{"formula": "cubic CsAu(311) slab", "sg": "#225", "xc": "r²SCAN+rVV10", "surface energy per unit area [J/m²]": 0.28}
{"formula": "hexagonal Ni₃GaSb(0001) slab", "sg": "#187", "case": "slab: large", "xc": "r²SCAN", "E_ads(H) from r2SCAN [eV]": -0.29}